| compound | space group | system | method | remark | result |
|---|---|---|---|---|---|
| Sc3Se2Si | Immm, No. 71 | - | HSE06 | - | calculated VBM–CBM gap 0.00 eV |
| Cu2GaSe4Y | I-42m, No. 121 | - | WC | doubtful: it includes the strain energy of another functional's geometry | heat of formation -0.72 eV per atom |
| Ba2Ga3Si | P6/mmm | - | PBEsol | - | frequency of the lowest Γ-point optical mode (negative values denote imaginary frequencies) 62.16 cm^-1 |
| Y2ScInN4 | Cmmm | -3% uniaxial strain along [010] | r2SCAN | - | average volume per atom 13.3 Å3/atom |
| Mo3Cu | Cmmm | - | PET-OMAD-S (machine-learned potential) | - | compression modulus 231 GPa |
| InMgPt | I4mm, No. 107 | - | SevenNet-l3i5 (machine-learned potential) | - | elastic constant C44 38.41 GPa; Poisson's ratio from the Hill-averaged bulk and shear moduli 0.395 |
| In4AlSb5 | I-4m2 | - | HSE06 | - | calculated VBM–CBM gap 0.63 eV |
| As2B5InP4 | P3m1, No. 156 | - | optB88-vdW | - | DOS within ~0.4 eV of EF 0.169 states/eV per atom |